Formula & System & Theory & Remark & Result \\
\hline
bare α-Al2O3(0001) & surface Al atom (bonded to 3 O, and to N of the adsorbate; 0.3 Å above the adsorbate-free surface's top heavy atom; one of 2 alike) beside reacted ZrCp(NMe2)3 (split into C6H18N3Zr (on Al and O) and C5H5 (on Al)), coverage 0.73 per nm² & HSE06 ΔSCF on r2SCAN+rVV10 geometries & its lab check passed, but had no case like this; other products may be lower & Al 2p3/2 binding energy shift relative to the substrate peak -0.45 eV \\
bare RuAl(110) & surface Al atom (bonded to 6 Ru and 2 Al, and to O of the adsorbate; level with the adsorbate-free surface's top heavy atom; one of 2 alike) beside reacted H2O2 (split into 2 × OH (on Al and Ru)), coverage 1.00 per nm² & PBEsol ΔSCF on r2SCAN+rVV10 geometries & its lab check passed, but had no case like this; other products may be lower & Al 2p3/2 binding energy shift relative to the substrate peak 0.67 eV \\
pristine W(110) & Al atom (in C4H10AlO; bonded to O and C, and to 2 W of the surface) of reacted AlMe2(OiPr) (split into C4H10AlO (on W) and CH3 (on W)), surface coverage 0.88 nm⁻² & PBEsol ΔSCF on r2SCAN+rVV10 geometries & not checked against measurements; other products may be lower & core-level Al 2p3/2 binding-energy shift (relative to Al bonded to O and 2 C in gaseous AlMe2(OiPr), after adding the adsorbate-free surface's work function) -1.81 eV \\
clean AlN(10-10) slab & surface Al atom (bonded to 3 N, and to C of the adsorbate; 0.1 Å above the adsorbate-free surface's top heavy atom) beside intact adsorbed AlMe3, surface coverage 1.08 nm⁻² & PBEsol ΔSCF on r2SCAN+rVV10 geometries & its lab check passed, but had no case like this; at best metastable, as a reacted form is lower & Al 2p3/2 binding energy shift relative to the substrate peak 0.51 eV \\
a-InGaZnO4 (6.9 OH/nm²) & Al atom (in CH4AlO; bonded to O and C, and to 2 O of the surface) of the adsorbed product of the step O-AlMe2* + H2O → O-AlMe(OH)* + CH4 (earlier: AlMe3 monomer binds at O-H and loses Me as CH4), surface coverage 0.86 nm⁻² & PBEsol ΔSCF on r2SCAN+rVV10 geometries & not checked against measurements; one small patch, and a learned potential made the glass; the surface is metastable, as it has a lower form; the product may have lower forms & core-level shift (CLS) of Al 2p3/2 relative to aluminum coordinated to 3 C in the free AlMe3 molecule -1.55 eV \\
pristine Mo(110) & Al atom (bonded to 2 C and Cl, and to 3 Mo of the surface) of intact adsorbed AlMe2Cl, surface coverage 0.89 nm⁻² & RPBE ΔSCF on r2SCAN+rVV10 geometries & not checked against measurements; at best metastable, as a reacted form is lower & Al 2p3/2 XPS chemical shift vs. gas-phase Al(CH3)2Cl (its Al bonded to 2 C and Cl), corrected by adding the work function of the surface without the adsorbate -3.08 eV \\
clean NiAl(110) slab & surface Al atom (bonded to 6 Ni and 4 Al, and to I of the adsorbate; 0.1 Å below the adsorbate-free surface's top heavy atom; one of 4 alike) beside reacted SiI4 (split into Si (on Al and Ni) and 4 × I (on Al and Ni)), surface coverage 1.08 nm⁻² & RPBE ΔSCF on r2SCAN+rVV10 geometries & its lab check passed, but had no case like this; other products may be lower & Al 2p3/2 binding energy shift relative to the substrate peak 0.26 eV \\
Si(100)-p(2×2) (clean, buckled dimers) & Al atom (in C2H6Al; bonded to 2 C, and to 2 Si of the surface) of reacted AlMe3 (split into C2H6Al (on Si) and CH3 (on Si)), surface coverage 0.85 nm⁻² & r2SCAN ΔSCF on r2SCAN+rVV10 geometries & not checked against measurements; other products may be lower & core-level shift (CLS) of Al 2p3/2 relative to aluminum coordinated to 3 C in the free AlMe3 molecule -2.06 eV; initial-state part of the Al 2p3/2 shift (relative to Al bonded to 3 C in gaseous AlMe3) 0.66 eV; final-state (screening) part of the Al 2p3/2 shift (relative to Al bonded to 3 C in gaseous AlMe3) -2.72 eV \\
dried a-SiO2 slab with a free OH coverage of 1.4 nm⁻² and strained Si exposed at the surface & Al atom (in C5H13AlO; bonded to 2 C and O, and to O of the surface) of reacted AlMe2(OiPr) (inserted into a surface Si-O bond), surface coverage 0.69 nm⁻² & r2SCAN ΔSCF on r2SCAN+rVV10 geometries & not checked against measurements; one small patch, and a learned potential made the glass; the surface is metastable, as it has a lower form; other products may be lower & Al 2p3/2 core-level shift relative to Al bonded to O and 2 C in gas-phase AlMe2(OiPr) -0.38 eV; initial-state part of the Al 2p3/2 shift (relative to Al bonded to O and 2 C in gaseous AlMe2(OiPr)) 0.43 eV; final-state (screening) part of the Al 2p3/2 shift (relative to Al bonded to O and 2 C in gaseous AlMe2(OiPr)) -0.81 eV \\
gaseous tris(dimethylamido)aluminium dimer ([Al(NMe2)3]2) & Al atom (bonded to 4 N; one of 2 alike), single molecule in vacuum & HSE06 ΔSCF on r2SCAN+rVV10 geometries & its lab check passed, but lacked some of these elements & Al 2p3/2 CLS relative to Al coordinated to 3 Cl in an isolated AlCl3 molecule -4.32 eV \\
β-Si3N4(0001) with 6.0 F and 6.0 NH per nm² & Al atom (in C2H6Al; bonded to 2 C, and to F of the surface) of reacted AlMe3 (split into C2H6AlF (with F from the slab, with no bond to the surface) and CH3 (on Si)), surface coverage 0.67 nm⁻² & PBEsol ΔSCF on r2SCAN+rVV10 geometries & not checked against measurements; other products may be lower & core-level shift (CLS) of Al 2p3/2 relative to aluminum coordinated to 3 C in the free AlMe3 molecule 0.30 eV \\
bare NiSi(010), in the setting Pnma, whose b is the shortest axis & Al atom (bonded to 3 Cl, and to Si of the surface) of intact adsorbed AlCl3, coverage 0.89 per nm² & PBEsol ΔSCF on r2SCAN+rVV10 geometries & not checked against measurements; the thin slab distorts; the surface is metastable, as it has a lower form & ΔEB(Al 2p3/2) relative to Al bound to 3 Cl in AlCl3(g), with the adsorbate-free work function φ added to the Fermi-referenced EB -3.68 eV \\